Simulation summary

Formula, Symmetry, Method, Result
F₆InRu, C2/m, r2SCAN+rVV10, mean Bader effective charge QB of In 2.21 e; mean Bader effective charge QB of Ru 1.85 e; mean Bader effective charge QB of F -0.68 e
Au₁₁GeSr, C2/m, r2SCAN meta-GGA, ρλ along the worst axis 20.7 ×10⁻¹⁶ Ω m²
CaO₆RhSr₂, Fm3̄m, r2SCAN meta-GGA, electron DOS mass mde 1.3 mₑ; conduction-band effective DOS at 300 K 3.7e+19 cm^-3; energy difference from the first conduction band to the next with the same spin 0.55 eV; hole eff. mass 1.9 mₑ; valence-band density-of-states effective mass 3.4 mₑ; VB effective density of states at 300 K 1.6e+20 cm^-3
MgPt5Zn2, I4/mmm, r2SCAN meta-GGA, interband part of Im ε(ω) at a photon energy of 0.5 eV 129; interband part of Im ε(ω) at a photon energy of 0.75 eV 65; interband part of Im ε(ω) at a photon energy of 1 eV 37; interband part of Im ε(ω) at a photon energy of 1.25 eV 33; interband part of Im ε(ω) at a photon energy of 1.5 eV 34; interband part of Im ε(ω) at a photon energy of 2 eV 30
Ru9Zn7Sb8, Fm-3m, r2SCAN meta-GGA, bulk modulus B0 149 GPa
Sr4Pd3In, Pmm2, r2SCAN meta-GGA, L* 77; a* (CIELAB colour) -1; yellowness (b*) 9; CIELAB chroma 9
Al₁₀MgRh₂, Cmcm, r2SCAN meta-GGA, interband part of Im ε(ω) at a photon energy of 3 eV 20; interband part of Im ε(ω) at a photon energy of 5 eV 8.0
Fe₂IrRh₆, C2/m, r2SCAN meta-GGA, single-crystal elastic constant C44 106 GPa; single-crystal elastic constant C55 81.8 GPa; single-crystal elastic constant C66 121 GPa; single-crystal elastic constant C15 2.9 GPa; single-crystal elastic constant C25 -2.4 GPa; single-crystal elastic constant C35 -4.0 GPa